DFT results

We ran strained cells' stresses (r2SCAN+rVV10) on CdP (space group No. 61) (temperature: 900, bands: hse06, carriers: electrons, doping: 19) and found that its longitudinal elastic constant cl (input to AMSET) is 116 GPa.

When Ca7Si16O39 (space group No. 147) is calculated with DFT-r2SCAN, the formation energy per atom is -3.1 eV atom⁻¹.

When InPa3N6 (space group Cmc21) is calculated with G0W0@r2SCAN, before the exciton, the calculated fundamental gap from G0W0 without electron–hole interaction is 2.89 eV.

When LuAg4 (space group No. 87) is calculated with DFT-r2SCAN, the K0 is 98 GPa.